First-principles data

At the HSE06 level, cubic Sr2ScRuO6 (space group Fm-3m) (remark: not the ground state) shows a density of 5.486 g/cm³, a mean distance to the nearest neighbour of 2.116 Å, a lattice constant a of 7.964 Å and a mean distance from the Sr site to its 12 nearest neighbours of 2.817 Å.